DFT results

At the ωB97X-D3(BJ) level, gaseous MgCp(tBu)⁻ (doublet, anion of: (tert-butyl)(cyclopentadienyl)magnesium) (remark: the ion is at best metastable) shows a Mg Hirshfeld charge of 0.13 e, a net Hirshfeld charge on the C₅H₅ ligand of -0.56 e, a q$_{Hirshfeld}$(tBu) of -0.56 e, a Hirshfeld ρ$_s$(Mg) of 0.65, a Hirshfeld ρ$_{spin}$(Cp) of 0.17 and a Hirshfeld spin population on the tert-butyl ligand of 0.19.